Calculations on ZrPtSe4 [#12] with r2SCAN+rVV10 yield an energy of formation of -0.91 eV/atom. With DFT-PBE, we obtain for Ba2ScSbS6 [#225] a density of states within about 0.2 eV of the Fermi level of 0.192 states/eV per atom. Calculations on La2Ni2I [#187] (-2.25% biaxial strain in the (11-20) plane, other dimensions held) with MACE-MPA-0 (machine-learned potential) yield an energy relative to the unstrained cell of 7.718 meV/atom and a mean in-plane stress, positive in tension of -2.205 GPa. Calculations on MnGaSe2I [#10] with mBJ yield a computed band gap of 1.02 eV. Calculations on Cu2InScO4 [#164] with DFT-PBE yield a lattice constant a of 3.291 Å, a lattice constant c of 11.56 Å, a density of 5.372 g/cm³ and a mean distance to the nearest neighbour of 1.924 Å. Calculations on Pd4Au3Ag [#12] with MACE-MPA-0 (machine-learned potential) yield an energy of formation of -0.06 eV/atom. With DFT-PBEsol, we obtain for LiVF3 [#148] (-4.5% biaxial strain in the (0001) plane) a computed band gap of 1.87 eV. Calculations on a sheet of TaSnS3Se (+1% biaxial strain in its plane) with SevenNet-0 (machine-learned potential) yield an energy relative to the unstrained cell of 1.237 meV/atom and a mean in-plane stress, positive in tension of 0.501 N/m. With DFT-r2SCAN, we obtain for PbGeSTe [R3m] a lowest optical phonon at the zone centre (negative if imaginary) of 48.32 cm⁻¹. Calculations on TiMn5Sn2 [#38] (+1.5% biaxial strain in the (100) plane) with PET-OMat-S (machine-learned potential) yield an energy relative to the unstrained cell of 3.237 meV/atom and a mean in-plane stress, positive in tension of 2.238 GPa. With DFT-PBEsol, we obtain for Pt2Pd2GeSi3 [#6] (-2.25% uniaxial strain along [010]) a volume of 15.0 Å³/atom. With DFT-r2SCAN, we obtain for Sc2AlN3 [#71] (+1% biaxial strain in the (001) plane) a lattice constant a of 3.098 Å, a lattice constant b of 4.481 Å, a lattice constant c of 9.154 Å, a density of 4.154 g/cm³, a mean distance to the nearest neighbour of 2.137 Å and a shortest distance from Sc to its first shell of neighbours of 2.172 Å. Calculations on CsCl-type HfOs (+2% biaxial strain in the (111) plane) with DFT-PBE (remark: without LO-TO splitting) yield a top optical phonon of 154 cm-1. Calculations on FePdB [#46] with DFT-PBEsol yield a density of states within about 0.2 eV of the Fermi level of 0.674 states/eV per atom, a spin polarisation near the Fermi level of -43.02 % and a largest spin moment on one atom of 2.282 μB. Experimentally, Nb (Im-3m) has a longitudinal speed of sound of 5.07 km/s, a transverse speed of sound of 2.1 km/s (polycrystal, 293 K) and a Debye temperature of 275 K (bcc, calorimetric, approximate). With GFN1-xTB (tight binding), we obtain for Nb a longitudinal speed of sound in a polycrystal of 4.272 km/s, a transverse speed of sound in a polycrystal of 2.098 km/s and an elastic Debye temperature of 262.5 K. Calculations on AuSbSSe [#38] (at 1 GPa) with LAK yield a density of states within about 0.2 eV of the Fermi level of 0.202 states/eV per atom and a mean Fermi velocity of 9.125 10⁵ m/s. Calculations on 1T-PtSe2 [P-3m1] (+2% biaxial strain in the (0001) plane, other dimensions held) with DFT-r2SCAN yield a density of states within about 0.2 eV of the Fermi level of 0.208 states/eV per atom. With MACE-MPA-0 (machine-learned potential), we obtain for La2GeSiO7 [Cm] a bulk modulus of 104 GPa. Calculations on SnGe7 [#146] with GFN1-xTB (tight binding) yield a volume of 22.7 Å³/atom. Calculations on BiSbO4 [#65] (-1.6% biaxial strain in the (001) plane) with r2SCAN+SOC yield a hole mass (harmonic mean over directions) of 0.672 m_e. Calculations on Mg4SSe2Te [#156] with DFT-PBEsol yield a volume of 26.8 Å³/atom. Calculations on LaFe4P12 [#204] with DFT (LDA) (remark: doubtful) yield a density of states within about 0.4 eV of the Fermi level of 0.288 states/eV per atom. With PET-MAD-S 1.6 (machine-learned potential), we obtain for Ga3NP2 [P3m1] a shear modulus (Hill average) of 58.15 GPa, a Young's modulus (Hill average) of 146.3 GPa, an elastic constant C11 of 177.9 GPa, an elastic constant C12 of 63.97 GPa, an elastic constant C13 of 49.73 GPa and an elastic constant C33 of 226.6 GPa. Calculations on SnPtS4 [P3m1] with PBE+D3(BJ) yield a bulk modulus of 44 GPa.